With HSE03+SOC, we obtain for the (11-20) surface of BaPdGe2 [R-3m] (6.4 Å film) a calculated bandgap energy of 0.00 eV.

Calculations on a (100)-oriented surface of Pd4Au4Ag [#139] (film thickness 12.7 Å) with HSE06 yield a calculated bandgap energy of 0.00 eV.

With HSE06, we obtain for the (100) surface of TaMo3 [C2/m] (7.9 Å film) a calculated bandgap energy of 0.00 eV.

Calculations on a slab model of the (101) surface of Ca4PtAu (roughly 12 Å in thickness, corresponding to a {111} face of the cubic parent) with HSEsol+SOC yield a calculated bandgap energy of 0.00 eV.